{"compound": "SrPtO3", "space_group": "#61", "method": "r2SCAN", "mass density [g/cm³]": 7.86, "E_compound − E_competing phases [meV per atom]": 12, "atomization energy per atom [eV per atom]": 4.91}
{"compound": "GeW2Se4S", "space_group": "P3m1", "method": "r2SCAN", "mass density [g/cm³]": 7.28, "E_compound − E_competing phases [meV per atom]": 70, "atomization energy per atom [eV per atom]": 4.61}
{"compound": "L10 AgSbTe2", "experimental value": "AgSbTe2 (Fm-3m): density 7.12 g/cm³ (X-ray density)", "method": "r²SCAN+rVV10", "mass density [g/cm³]": 7.26, "E_compound − E_competing phases [meV per atom]": 67, "atomization energy per atom [eV per atom]": 2.79, "electronic density of states at the Fermi level N(E_F) [per eV per atom]": 0.35}
{"compound": "PtO", "space_group": "P42/mmc", "experimental value": "density 14.1 g/cm³", "method": "r2SCAN", "mass density [g/cm³]": 13.60, "E_compound − E_competing phases [meV per atom]": 103, "atomization energy per atom [eV per atom]": 4.63}
{"compound": "Li3Cd2SbO6", "space_group": "#12", "method": "r2SCAN", "mass density [g/cm³]": 5.73, "atomization energy per atom [eV per atom]": 3.95}
{"compound": "Sc2GeO5", "space_group": "#63", "method": "r2SCAN", "mass density [g/cm³]": 4.15, "E_compound − E_competing phases [meV per atom]": 74, "atomization energy per atom [eV per atom]": 6.28}
{"compound": "Dy3Pt7Ge4", "space_group": "#12", "method": "r2SCAN", "mass density [g/cm³]": 14.38, "E_compound − E_competing phases [meV per atom]": 7, "electronic density of states at the Fermi level N(E_F) [per eV per atom]": 0.39}
{"compound": "Ni3InAs", "space_group": "#187", "method": "r2SCAN", "mass density [g/cm³]": 8.64, "E_compound − E_competing phases [meV per atom]": 63, "electronic density of states at the Fermi level N(E_F) [per eV per atom]": 0.51}